Computed values

compound, symmetry, case, method, remark, result
cubic RhPdCuIn intermetallic, "F-43m, cubic", "neutral Rh-on-Cu antisite (RhCu), 32-site supercell", DFT-r2SCAN, -, mean outward relaxation of the nearest neighbours around the defect 0.032 Å; displacement d_max of the most displaced host atom 0.047 Å
Sr2YSbO6, P21/c, "S substituting for O (site 3 of 3), 1 in 24", DFT-HSE06, -, calculated widest DOS gap near the Fermi level E_F 5.121 eV; calculated ε(lowest unoccupied) − ε(highest occupied) 5.121 eV
triclinic vanadium titanium oxide (V2Ti2O7), "P-1, triclinic", "(010) slab, 10.0 Å thick layer", r2SCAN+rVV10, -, CBM depth below vacuum 5.19 eV
Hf4ZrSe10, C2/m, "neutral Hf vacancy (site 2 of 2), 45-atom cell", r2SCAN+D3(BJ), "doubtful: the moment doesn't fit the electron count, so bands are partly filled on this k-mesh", net spin magnetisation per cell 1.025 Bohr magnetons; largest atomic spin magnetic moment 0.174 Bohr magnetons
monoclinic chromium selenide (Cr7Se8), "C2/m, monoclinic", "neutral Se vacancy (VSe) (site 2 of 3), 30-site supercell", DFT-PBEsol, -, mean density of states in a window of roughly ±0.4 eV centred on E_F 0.577 states/eV per atom; spin polarisation in the vicinity of the Fermi level 5.65 %; net spin magnetisation per cell 8.159 Bohr magnetons; largest atomic spin magnetic moment 3.508 Bohr magnetons
tetragonal MnRh5Cu2 intermetallic, "I4/mmm, tetragonal", -, DFT-r2SCAN, -, mean density of states in a window of roughly ±0.2 eV centred on E_F 1.102 states/eV per atom; spin polarisation in the vicinity of the Fermi level 40.06 %; largest atomic spin magnetic moment 3.708 Bohr magnetons
monoclinic thallium zinc chloride (TlZnCl3), "C2/m, monoclinic", "(001) slab, 4.9 Å thick layer", HSE12, -, calculated electronic band gap 5.73 eV
orthorhombic calcium zinc oxide (CaZnO2), "Pnma, orthorhombic", "(001) slab, 10.7 Å thick layer", HISS, -, CBM depth below vacuum 3.31 eV
rhombohedral indium selenide (In3Se), "R-3m, rhombohedral", -, r2SCAN+SOC, -, mean density of states in a window of roughly ±0.4 eV centred on E_F 0.371 states/eV per atom
Ge2SbS3, P-1, "neutral Sb vacancy, 36-atom cell, from the pure elements", DFT-HSE06, doubtful: it includes the strain energy of another functional's geometry, energy of formation -0.04 eV
tetragonal Ni9Ge2As, "P4/mmm, tetragonal", "substitutional Bi on the Ge site (BiGe), substitution level 1/8", MACE-MPA-0 (machine-learned potential), -, substitutional energy 1.92 eV
triclinic Au4C6Se5S, "P1, triclinic", -, PET-OMAD-S (machine-learned potential), -, volume 19.0 A^3/atom
cubic ScRu2Bi intermetallic, "Fm-3m, cubic", -, PET-MAD-S 1.6 (machine-learned potential), -, bulk elastic modulus 160 GPa
rhombohedral Mg2CdTeO6, "R3, rhombohedral", "neutral Cd vacancy (VCd), 40-site supercell", DFT-r2SCAN, -, mean outward relaxation of the nearest neighbours around the defect 0.052 Å; displacement d_max of the most displaced host atom 0.220 Å
triclinic indium aluminum antimonide (In5Al2Sb7), "P1, triclinic", "neutral In vacancy (VIn) (site 3 of 5), 42-site supercell", DFT (LDA), "doubtful: the moment doesn't fit the electron count, so bands are partly filled on this k-mesh", net spin magnetisation per cell 0.663 Bohr magnetons; largest atomic spin magnetic moment 0.203 Bohr magnetons
tetragonal FeZn2 intermetallic, "I41/amd, tetragonal", "(001) slab, 16.3 Å thick layer", HSEsol, -, mean density of states in a window of roughly ±0.2 eV centred on E_F 0.211 states/eV per atom; spin polarisation in the vicinity of the Fermi level 1.89 %; largest atomic spin magnetic moment 3.020 Bohr magnetons